Calculated properties

Measurements on BaP2O6 (amorphous) find a refractive index of 1.585 (at 589.3 nm, melt-quenched glass, nominal batch composition) and a refractive index of 1.5899 (at 546.06 nm, melt-quenched glass). Calculations on BaP2O6 (space group P212121) with DFT (r2SCAN) yield a na of 1.633, a refractive index nb (E ∥ b) of 1.627 and an index of refraction for c-polarized light of 1.632.